Q: What does HSE06-D3(BJ) on r2SCAN+rVV10 geometries give for a parallel bilayer of MoS2 in AbA BcB stacking (at -2% biaxial strain, sites lettered from the bottom, anions in capitals) (remark: not checked against measurements)?
A: The change in electrostatic potential from the bottom vacuum to the top vacuum is -44.2 mV.

Q: What does HSE06-D3(BJ) on r2SCAN+rVV10 geometries give for an antiparallel bilayer of boron phosphide on MoS2 in AbA Ba stacking (stacking order: bottom → top, anions: uppercase, in-plane lattices: strained to match) (remark: not checked against measurements)?
A: The change in electrostatic potential from the bottom vacuum to the top vacuum is 100.7 mV.

Task: estimate the DFT (LDA) result for a stack of α-In2Se3 (fourfold side down), α-In2Se3 (fourfold side down) and α-In2Se3 (fourfold side up) (bottom to top) in AbBcA CaAbC BaCcB stacking (sites lettered from the bottom, anions in capitals) (remark: not checked against measurements; rough, as the gap is nearly or fully closed).
Answer: change in electrostatic potential from the bottom vacuum to the top vacuum -772.5 mV and out-of-plane dipole moment per unit area P_2D (positive upward) -6.840 pC/m

Q: What does HSE06-D3(BJ) on r2SCAN+rVV10 geometries give for a bilayer of α-In2Se3-type Ga2S3 (fourfold side down) in AbBcA CaAbC stacking (stacking sequence read from the bottom up, capital letters denote anions) (remark: not checked against measurements)?
A: The change in electrostatic potential from the bottom vacuum to the top vacuum is -3314.9 mV.